DFT results

individual Y atom on the (100) surface of Rh / PBEsol (remark: the same calculation in r2SCAN+rVV10 missed its lab check on metal adatoms) / Eb of the adatom relative to the free atom (negative = bound) -7.229 eV
isolated Na atom on 2×1-reconstructed Ge(100) with each dimer atom capped by one H / HSE06+D3(BJ)//r²SCAN+rVV10 (remark: the same calculation in r2SCAN+rVV10 missed its lab check on metal adatoms; it lies within the top layers, so is no ordinary adatom; may depend on the cell and k-mesh) / Eb of the adatom relative to the free atom (negative = bound) -1.024 eV